[RPBE on rescaled PBEsol geometries] iridium (Ir) (space group No. 225), [11̄0] step on the (110) surface, unreconstructed, one layer high, from the vicinal (7 7 -1) surface with terraces 13.4 Å wide (remark: rough, as it depends on the slab's thickness; such dipoles came out smaller than the few measured ones): step dipole moment per period (positive if it lowers the work function) = -0.061 D
[RPBE on rescaled PBEsol geometries] Pt (space group Fm-3m), open step along [11-2] on the (111) surface, unreconstructed, one layer high, from the vicinal (465) surface with terraces 13.8 Å wide (remark: such dipoles came out smaller than the few measured ones): step dipole moment per period (positive if it lowers the work function) = 0.100 D